Compound	Symmetry	Case	Functional	Result
Mo₃IrCuAl₃	P3m1	+1% biaxial strain in the (0001) plane	PET-MAD-S 1.6 (machine-learned potential)	energy relative to the unstrained cell 3.042 meV/atom; mean in-plane stress, positive in tension 3.070 GPa
SnGe₂SeTe₂	P3m1	-1.5% biaxial strain in the (0001) plane	PBEsol	energy relative to the unstrained cell 3.505 meV/atom; mean in-plane stress, positive in tension -1.424 GPa
SnO	-	sheet, +4% uniaxial strain along a shortest lattice vector, other dimensions held	PET-OMAD-S (machine-learned potential)	energy relative to the unstrained cell 6.725 meV/atom; uniaxial stress, positive in tension 1.466 N/m
ordered Ta₀.₂₅Nb₀.₇₅O₂	Cmmm	+2% biaxial strain in the (001) plane	SevenNet-l3i5 (machine-learned potential)	energy relative to the unstrained cell 9.142 meV/atom; mean in-plane stress, positive in tension 6.040 GPa
CoCuIn₃	P3m1	+2% biaxial strain in the (11-20) plane	MACE-MPA-0 (machine-learned potential)	energy relative to the unstrained cell 6.322 meV/atom; mean in-plane stress, positive in tension 2.566 GPa
ordered In₀.₄Ga₀.₆As	Imm2	-1.6% biaxial strain in the (001) plane	r²SCAN	energy relative to the unstrained cell 4.239 meV/atom; mean in-plane stress, positive in tension -1.717 GPa
Ti2NbCo8Cu	Pmm2	+1% biaxial strain in the (001) plane	MACE-MPA-0 (machine-learned potential)	energy relative to the unstrained cell 1.860 meV/atom; mean in-plane stress, positive in tension 2.377 GPa
PdNiGe2	Pmc21	-1.5% biaxial strain in the (001) plane	PET-MAD-S 1.6 (machine-learned potential)	energy relative to the unstrained cell 2.990 meV/atom; mean in-plane stress, positive in tension -2.212 GPa